DFT results

## rock-salt MnO in No. 225
HSEsol results
highest zone-centre mode frequency (LO/TO splitting included): 549 cm^-1
ω$_{LO}$(q → 0): 549 cm^-1
experimental value: zone-centre LO phonon 552 cm⁻¹ (infrared reflectivity oscillator fit)

## hcp Mg in P63/mmc
PBEsol results
remark: the same as without the splitting, since it has no polar mode
highest zone-centre mode frequency (LO/TO splitting included): 253 cm^-1

## cubic SrTiO$_3$
PBEsol results
highest zone-centre mode frequency (LO/TO splitting included): 764 cm^-1

## CdSiP$_2$ chalcopyrite
PBEsol, harmonic, on the crystal relaxed again in that results
highest zone-centre mode frequency (LO/TO splitting included): 496 cm^-1